At the r2SCAN ΔSCF on r2SCAN+rVV10 geometries level, an O atom (in Cl3H2HfO3Si; bonded to Si and Hf) of the adsorbed product of the step Si-O-H* + HfCl4 → Si-O-HfCl3* + HCl (earlier: SiCl4 binds at O-H and loses Cl as HCl, then H2O replaces the grafted group's Cl with OH, releasing HCl (three times)) on α-cristobalite SiO2(101) surface with 4.9 single silanol groups per nm² (adsorbed at an areal density of 0.61/nm²) (remark: its lab check passed, but had no case like this; the product may have lower forms) shows a BE(O 1s) relative to E_vac of the surface prior to adsorption (single-line experimental calibration) of 537.26 eV, an O 1s binding energy shift relative to the substrate peak of -0.71 eV, an O 1s XPS shift due to initial-state effects, measured from the substrate's own peak of -0.17 eV and a final-state contribution to the O 1s core-level shift relative to the substrate peak of -0.54 eV. At the LC-ωPBE level, an N dangling bond (backed by three Ga) near the interface of Al2O3 on GaN(0001) (1.1 Å into the GaN from interface 2, the N face, (000-1), of GaN against Al2O3, total charge 0, reaction: N• + H2 → N-H + H) (remark: one path at one site in one model; the start was held apart, and is no minimum; the released atom ends up bonded, not free; a doubtful saddle; no saddle lies above both ends; not checked against measurements) shows an activation barrier in the forward direction of 0.00 eV. At the rev-vdW-DF2 level, a vacancy of Sn beside a vacancy of S in free-standing monolayer 1T-SnS2 (remark: one charge is never the lowest in HSE06 (negative U); such values missed their lab check) shows a double donor level (+2/+1) above E_v of 0.40 eV, a double donor level (+2/+1) below E_c of 1.08 eV, an ε(+2/+1) vs. vacuum of -6.54 eV, a donor level (+1/0) above E_v of 0.65 eV, a donor level (+1/0) below E_c of 0.84 eV and an ε(+1/0) vs. vacuum of -6.30 eV. According to HSE06 ΔSCF on r2SCAN+rVV10 geometries, an I atom (bonded to Al of the surface) of reacted TiI4 (split into I3Ti (on Al and O) and I (on Al)) on pristine α-Al2O3(0001) (adsorbed at an areal density of 0.73/nm²) (remark: its lab check passed, but had no case like this; other products may be lower) has a BE(I 3d5/2) relative to E_vac of the surface prior to adsorption (single-line experimental calibration) of 623.56 eV. At the HSE06 (partly with r2SCAN force constants) + T-matrix and Boltzmann transport level, La on the Si site in beta-Si3N4 (q = -1, La relaxed off-site to a vacancy–interstitial-like geometry, no electron–phonon scattering, isotropic average) (remark: the same calculation in r2SCAN missed its lab check on dopants that give free carriers; the defect's scattering is probably a little low; rough, as it's largely extrapolated to long waves; this method makes the pure crystal's conductivity far too high) shows a phonon thermal conductivity at room temperature and a defect density of 1 × 10²¹ cm⁻³ of 16.6 W/(m K). At the a collision-limit estimate on ωB97M-V//PBE0-D3(BJ) level, the gas-phase reaction GaH2Et → GaHEt + H (remark: not checked against measurements) shows an upper-bound log10 k(p→∞) at 200 °C, with k in s⁻¹ of -20.4, an upper-bound log10 k(p→∞) at 300 °C, with k in s⁻¹ of -13.9 and an upper-bound log10 k(p→∞) at 400 °C, with k in s⁻¹ of -9.3. According to LC-ωPBE-D3(BJ)/SMD//B3LYP-D4 with no outer waters, the aqueous conversion of [NiCl3(H2O)3] (octahedral, doublet) to [NiCl3(H2O)2] (square pyramidal, doublet) (stoichiometry completed with H₂O(l)) (remark: not checked against measurements; spin-contaminated) has a standard free energy change ΔG° at 25 °C of 11.4 kJ mol⁻¹. According to DD-PBE0 on HSE06 geometries, a Cu interstitial defect in zinc-blende Si0.5Ge0.5 (No. 216) (an ordered alloy, charge 0, spin 1/2, about Td symmetry, nucleus: Cu with 4 Si at 2.45 Å and 6 Ge at 2.80 to 2.81 Å, part of the defect and with the most spin) (remark: probably depends on the cell's size) has a Voronoi spin population of the atom of 0.125 electrons. According to r2SCAN meta-GGA, an O atom (bonded to 2 In and 1 Zn; 3.80 Å from the defect) at an O vacancy holding two H (charge +2; as one H on metal and a hydroxyl; the missing O was bonded to 2 In and 1 Zn; nearest metals In at 1.9 Å, Zn at 2.3 Å, In at 2.6 Å, Ga at 2.9 Å and Ga at 3.3 Å) in non-crystalline In–Ga–Zn oxide with [In]:[Ga]:[Zn] = 3:2:1 (remark: not checked against measurements; a learned potential made the glass; without the cell's charged background, about 0.2 eV higher per unit of positive charge; with the core hole its sign may differ) has an initial-state O 1s core-level shift (CLS) from the mean O binding energy in the defect-free film of 0.35 eV and a change in the atom's initial-state O 1s binding energy on introducing the defect of 0.18 eV. At the r2SCAN with semicore states level, an In atom (bonded to 6 O at 2.12 to 2.35 Å) in amorphous InGaZnO4 generated with a cooling rate of 270 K/ps (undefected host, quenched structure no. 3) (remark: such values missed their lab check, which had only other elements; a learned potential made the glass; the sign means little, as η is near 1) shows a ¹¹⁵In C_Q of 175 MHz. According to r2SCAN-D4//rev-vdW-DF2, solid Ga2(NHtBu)2Cl4 (molecular solid, space group: P21/c, formula units per primitive cell: 2) (remark: the same calculation in rev-vdW-DF2 missed its lab check on differences between like compounds; melting and decomposition are ignored; this method overstates metal-organics' vapor pressures, on average over tenfold; a very soft mode may overstate the entropy and pressure) has a base-10 logarithm of the vapor pressure in Pa at 25 °C of -2.2, a base-10 logarithm of the vapor pressure in Pa at 100 °C of 1.6, a base-10 logarithm of the vapor pressure in Pa at 150 °C of 3.4, a base-10 logarithm of the vapor pressure in Pa at 200 °C of 4.8 and a temperature giving 1 Torr saturation vapor pressure over the solid of 387 K. According to r2SCAN-D4//ωB97X-D3(BJ), the gas-phase dissociation HNsBu2 → CH3CH2CHNHCH(CH3)CH2CH3 + CH3 (parent molecule: di-sec-butylamine) (remark: not checked against measurements) has a bond dissociation energy (BDE) at 0 K of 3.02 eV.